DFT results

GGA-PBEsol run on orthorhombic LaLu2O4 in Cmcm finished: formation energy = -3.33 eV/atom
GGA-PBEsol run on triclinic Au8SiGe3S12 in P1 finished: formation energy = -0.15 eV/atom
GGA-PBEsol run on orthorhombic Ti3SiB in Cmcm finished: formation energy = -0.63 eV/atom
MS-B86bl run on Mo2Cr3 in I4/mmm (remark: doubtful: it includes the strain energy of another functional's geometry) finished: formation energy = 0.15 eV/atom
MS0 run on trigonal MgYRh2Sn2 in P-3m1 finished: formation energy = -0.76 eV/atom
r²SCAN run on tetragonal Hf8NiCu3 in P4/mmm finished: formation energy = -0.19 eV/atom
HSE run on tetragonal NaLiCrO4 in I-4 finished: formation energy = -1.82 eV/atom
AM05 run on hexagonal V2GaSi in P6_3/mmc finished: formation energy = -0.03 eV/atom